Simulation summary

CaCl2 (space group Pbcn) by r2SCAN => G 12 GPa, Young's modulus E 32 GPa
FeTa₂O₆ (space group P4₂/mnm, No. 136) by r2SCAN => G 88 GPa, Young's modulus E 231 GPa
PrZn₅ (space group P6/mmm, No. 191) by r2SCAN => G 43 GPa, Young's modulus E 110 GPa
Li₁₁Mn₁₃O₃₂ (space group C2/m, No. 12) by r2SCAN+U => G 68 GPa, Young's modulus E 171 GPa
BeO (space group F-43m) by r2SCAN => G 166 GPa, Young's modulus E 399 GPa; vs experimental value: BeO (P63mc): Young's modulus 380 GPa (ceramic, 298 K); BeO (bromellite, P63mc): shear modulus 162 GPa (298 K)
TaW₂ (space group Fmmm, No. 69) by r2SCAN => G 111 GPa, Young's modulus E 295 GPa
Lu₂(CN₂)₃ (space group R3̄c, No. 167) by r2SCAN => G 27 GPa, Young's modulus E 72 GPa
In₄SbS₈ (space group Cm, No. 8) by r2SCAN+rVV10 => G 15 GPa, Young's modulus E 39 GPa